First-principles data

- InAl3P4 (P-43m), Au on In's site, an ordered alloy: DD-RSH-CAM free-to-bound emission linewidth at 300 K (hole capture in charge state -2) 0.27 eV